Computed values

Crystal; System; Theory; Remark; Result
one H2O molecule on free-standing monolayer h-BN with a triangular nine-atom hole (six B and three N) whose 9 rim atoms each carry one H; at the transition state for passing through; r2SCAN+rVV10; the top lies outside the opening, and another way may avoid it; "center-of-mass distance from the midplane of the sheet 2.11 Å; lateral center-of-mass offset from the defect center 0.55 Å; angle between the line from the molecule's O to the mean of its H and the normal that points away from the sheet 31 degrees; QTAIM charge of the molecule 0.01 e; shortest O(molecule)–H(sheet) distance 2.10 Å; longest O-H bond length in the molecule 0.966 Å"
HF/porous graphene (one molecule, free-standing sheet, one C6 ring removed, 6 rim atoms with one H each); physisorbed; r2SCAN+rVV10; -; "center-of-mass distance from the midplane of the sheet 1.78 Å; lateral center-of-mass offset from the defect center 0.58 Å; angle between the line from the molecule's F to its H and the normal that points away from the sheet 96 degrees; QTAIM charge of the molecule -0.02 e; shortest H(molecule)–C(sheet) distance 2.40 Å; shortest distance from the molecule's H to the sheet's H 2.12 Å"
one NH3 molecule on free-standing pristine hexagonal bilayer SiO2; at the transition state for passing through; r2SCAN+rVV10; -; "center-of-mass distance from the midplane of the sheet 2.11 Å; angle between the line from the molecule's N to the mean of its H and the normal that points away from the sheet 60 degrees; QTAIM charge of the molecule 0.01 e; shortest N(molecule)–Si(sheet) distance 2.88 Å; shortest H(molecule)–Si(sheet) distance 2.53 Å; shortest H(molecule)–O(sheet) distance 2.08 Å"